| Compound | Space group | System | Method | Result | measured |
|---|---|---|---|---|---|
| wurtzite magnesium telluride | - | antimony on the tellurium site (Sb_Te), 1 in 18 | hybrid DFT (HSE06) | calculated maximum gap around the Fermi energy 2.165 eV; calculated highest occupied to lowest unoccupied eigenvalue gap 0.610 eV; cell spin magnetic moment 1 μ_B; largest local magnetic moment (spin contribution) 0.292 μ_B | undoped MgTe (β, wurtzite, P63mc): band gap = 3.49 eV (direct) |
| ordered Mg₀.₅Zn₀.₅Se | R3m | neutral vacant selenium site (Va_Se) (next to 3 Mg and 1 Zn), 28-atom cell | DFT-PBE | calculated maximum gap around the Fermi energy 1.739 eV; calculated highest occupied to lowest unoccupied eigenvalue gap 1.739 eV | - |
| Cs₂FCl | R3̄m | strontium on the cesium site (Sr_Cs), under -1.2% of biaxial strain in the (0001) plane (on the ordered crystal's own axes), 1 in 14 | DFT (r2SCAN) | calculated maximum gap around the Fermi energy 5.638 eV; calculated highest occupied to lowest unoccupied eigenvalue gap 0.000 eV | - |
| VHfO₄ | P2₁ | neutral lithium at an interstitial site (Liᵢ), 24-atom cell | DFT (r2SCAN) | calculated maximum gap around the Fermi energy 1.134 eV; calculated highest occupied to lowest unoccupied eigenvalue gap 0.173 eV | - |